Sr5Te3SSe (Cm)
functional: HSE
remark: doubtful: it includes the strain energy of another functional's geometry
energy relative to the composition-weighted average of Sr5S4Se and Sr5Te4Se in their C2/m forms: 23.16 meV/atom